Within r2SCAN meta-GGA, Ag3 F8 Hf1 in Pm3̄m is found to have a formation energy of -2.38 eV per atom.
Al1 Pt1 Zr1 in P6̄2m was studied in r2SCAN meta-GGA, where its formation energy equals -1.14 eV per atom.
Cu4 Sc5 Zn1 in P4/mmm was studied in r2SCAN meta-GGA, where its formation energy equals -0.30 eV per atom.
Within r2SCAN+rVV10, Mn1 Nb1 Te4 in P2/m is found to have a formation energy of -0.42 eV per atom.